Calculated properties

- SrLaAuSe2S (Cmcm), Se vacancy, in the growth that favours it most: r2SCAN+rVV10 with HSE06 band edges (remark: further charges may be stable) formation energy with Fermi level at valence band top (charge +2) 0.99 eV, formation energy with Fermi level at valence band top (charge +1) 1.61 eV, formation energy with Fermi level at valence band top (charge 0) 1.94 eV